Simulation summary

crystal & system & theory & remark & initial-state ΔBE(O 1s) vs. the O mean in the defect-free film [eV] & ΔE$_{B}$(O 1s, initial state) with respect to the same site in the defect-free cell [eV] \\
\hline
melt-quenched amorphous InGaZnO$_{4}$ (quench rate 3 K/ps) & O atom (bonded to 2 In, 1 Ga and 1 Zn; 3.08 Å from the defect) at an O vacancy holding one H (charge +1; as H on metal; the missing O was bonded to 1 In, 1 Ga and 1 Zn; nearest metals In at 1.7 Å, Ga at 2.1 Å, Zn at 2.2 Å, Zn at 2.8 Å and Ga at 3.0 Å) & DFT-r2SCAN & not checked against measurements; a learned potential made the glass; without the cell's charged background, about 0.2 eV higher per unit of positive charge; with the core hole its sign may differ & 0.68 & 0.30 \\